First-principles data

Calculations on W3MoS8 in Pmm2 ((010) plane strained biaxially by -1.2%) with PBE+D3(BJ) yield a strain-induced change in total energy of 5.087 meV per atom and a mean in-plane stress σ∥ (positive = tensile) of -3.756 GPa.
With DFT (PBEsol), we obtain for a sheet of LuNbS6 (uniaxially strained in-plane by +3%, normal to a shortest lattice vector) a strain-induced change in total energy of 4.920 meV per atom and a 2D uniaxial stress σ (positive in tension) of 2.438 N/m.
Calculations on BaSrTi2O6 in Amm2 (-1.5% uniaxial strain along [001]) with DFT (PBE) yield a strain-induced change in total energy of 0.614 meV per atom and an applied uniaxial stress (σ > 0 for tension) of -0.876 GPa.
With EAM (force field), we obtain for FeCoNi2 in Pmmm (-1% biaxial strain in the (001) plane) a strain-induced change in total energy of 2.241 meV per atom and a mean in-plane stress σ∥ (positive = tensile) of -3.337 GPa.
Calculations on InAg3O2 in Cmce (-1.5% biaxial strain in the (100) plane, other dimensions held) with PET-OMat-S (machine-learned potential) (remark: doubtful: it relaxed to a cell whose proportions differ from the given one's by over 8%) yield a strain-induced change in total energy of 3.463 meV per atom and a mean in-plane stress σ∥ (positive = tensile) of -1.882 GPa.
With CHGNet 0.3.0+D3(BJ) (machine-learned potential), we obtain for 19H-SiC in P3m1 (+2.25% biaxial strain in the (11-20) plane, other dimensions held) a strain-induced change in total energy of 14.51 meV per atom and a mean in-plane stress σ∥ (positive = tensile) of 9.556 GPa.
With DFT (PBE), we obtain for Pb3HgMgTe5 in R3m (+2.4% uniaxial strain along [0001], other dimensions held) a strain-induced change in total energy of 3.376 meV per atom and an applied uniaxial stress (σ > 0 for tension) of 1.370 GPa.
With DFT (PBEsol), we obtain for HfSi2O6 in C222 ((100) plane strained biaxially by -1.6%) a strain-induced change in total energy of 4.397 meV per atom and a mean in-plane stress σ∥ (positive = tensile) of -2.327 GPa.
With DFT (PBEsol), we obtain for HfGe2Si3N8 in Cm (+1.6% [001] uniaxial strain) a strain-induced change in total energy of 2.883 meV per atom and an applied uniaxial stress (σ > 0 for tension) of 6.019 GPa.
With MACE-MPA-0 (machine-learned potential), we obtain for cadmium metastannate (CdSnO3) in C2/m (under biaxial strain of -3.6% in the (001) plane, other dimensions fixed) a strain-induced change in total energy of 27.28 meV per atom and a mean in-plane stress σ∥ (positive = tensile) of -8.649 GPa.
With SevenNet-0 (machine-learned potential), we obtain for SnGeSi6 in R3m (under biaxial strain of +3.6% in the (0001) plane, other dimensions fixed) a strain-induced change in total energy of 27.91 meV per atom and a mean in-plane stress σ∥ (positive = tensile) of 5.130 GPa.
With PBE+D3(BJ), we obtain for Ta2SSe3 in R3m (-1.5% biaxial strain in the (0001) plane) a strain-induced change in total energy of 6.424 meV per atom and a mean in-plane stress σ∥ (positive = tensile) of -3.339 GPa.
Calculations on Sn2Ge2SeTe3 in Pm (-0.75% [100] uniaxial strain) with rev-vdW-DF2 yield a strain-induced change in total energy of 0.124 meV per atom and an applied uniaxial stress (σ > 0 for tension) of -0.145 GPa.
With SevenNet-l3i5 (machine-learned potential), we obtain for In2AlGaN4 in P3m1 (+0.8% [11-20] uniaxial strain) a strain-induced change in total energy of 0.484 meV per atom and an applied uniaxial stress (σ > 0 for tension) of 1.422 GPa.
With DFT (PBE), we obtain for Sr2SiCO6 in R32 ((0001) plane strained biaxially by +2%) a strain-induced change in total energy of 3.915 meV per atom and a mean in-plane stress σ∥ (positive = tensile) of 2.049 GPa.
With MACE-MPA-0 (machine-learned potential), we obtain for PbCd5S2Se4 in Cm (-1.5% [010] uniaxial strain) a strain-induced change in total energy of 0.697 meV per atom and an applied uniaxial stress (σ > 0 for tension) of -0.491 GPa.
With r2SCAN meta-GGA, we obtain for Sr2HfTiO6 in P4/mmm (-0.5% [100] uniaxial strain) a strain-induced change in total energy of 0.314 meV per atom and an applied uniaxial stress (σ > 0 for tension) of -1.385 GPa.
Calculations on YScInN3 in P3m1 (-2.4% biaxial strain in the (11-20) plane) with MACE-MPA-0 (machine-learned potential) yield a strain-induced change in total energy of 16.16 meV per atom and a mean in-plane stress σ∥ (positive = tensile) of -8.427 GPa.
Calculations on ScInAl2N4 in I-4 (ε = +2.4% along [001], all other strain components zero) with PET-OMAD-S (machine-learned potential) yield a strain-induced change in total energy of 4.540 meV per atom and an applied uniaxial stress (σ > 0 for tension) of 4.825 GPa.
With DFT (PBE), we obtain for ScInN2 in R-3m (under biaxial strain of +2% in the (0001) plane, other dimensions fixed) (remark: doubtful) a strain-induced change in total energy of 13.08 meV per atom.
With TPSS, we obtain for zinc-blende aluminum antimonide ((001) plane strained biaxially by +0.8%) a strain-induced change in total energy of 0.923 meV per atom and a mean in-plane stress σ∥ (positive = tensile) of 0.631 GPa.
Calculations on tantalum arsenide (TaAs) in I41md ((001) plane strained biaxially by -2.25%) with DFT-LDA (remark: doubtful) yield a strain-induced change in total energy of 19.16 meV per atom.
With SevenNet-0 (machine-learned potential), we obtain for Ga2Al3P3As2 in Cm ((100) plane strained biaxially by -1.5%) a strain-induced change in total energy of 4.011 meV per atom and a mean in-plane stress σ∥ (positive = tensile) of -1.967 GPa.
With PET-OMat-S (machine-learned potential), we obtain for Sc2AlN3 in Immm ((001) plane strained biaxially by +1%) a strain-induced change in total energy of 3.116 meV per atom and a mean in-plane stress σ∥ (positive = tensile) of 4.655 GPa.
Calculations on TaWMoN3 in R3 ((0001) plane strained biaxially by +1.5%) with PET-MAD-S 1.6 (machine-learned potential) yield a strain-induced change in total energy of 7.825 meV per atom and a mean in-plane stress σ∥ (positive = tensile) of 8.043 GPa.
Calculations on SrCaTi2O6 in I-42m ((001) plane strained biaxially by -1.2%) with DFT (PBEsol) yield a strain-induced change in total energy of 3.327 meV per atom and a mean in-plane stress σ∥ (positive = tensile) of -3.946 GPa.
With Stillinger-Weber (force field), we obtain for Cd2Zn3Se4Te in Imm2 ((001) plane strained biaxially by -1.5%) a strain-induced change in total energy of 3.730 meV per atom and a mean in-plane stress σ∥ (positive = tensile) of -1.568 GPa.
Calculations on BaSrZr2O6 in Pmm2 (-2.4% [001] uniaxial strain) with DFT-LDA yield a strain-induced change in total energy of 7.427 meV per atom and an applied uniaxial stress (σ > 0 for tension) of -7.165 GPa.
With DFT (PBEsol), we obtain for Nb2W2As3P5 in Cm (+1% [010] uniaxial strain) a strain-induced change in total energy of 1.166 meV per atom and an applied uniaxial stress (σ > 0 for tension) of 2.197 GPa.
Calculations on HgZnTe2 in R3m ((11-20) plane strained biaxially by +3.6%) with PBE+D4 yield a strain-induced change in total energy of 18.96 meV per atom and a mean in-plane stress σ∥ (positive = tensile) of 2.565 GPa.
With DFT (PBE), we obtain for Fe2Co3Ni in Cm ((100) plane strained biaxially by +2.25%) (remark: doubtful) a strain-induced change in total energy of 10.17 meV per atom.
With MACE-MPA-0 (machine-learned potential), we obtain for gamma-molybdenum monocarbide in P-6m2 (+0.5% [0001] uniaxial strain) a strain-induced change in total energy of 0.468 meV per atom and an applied uniaxial stress (σ > 0 for tension) of 2.911 GPa.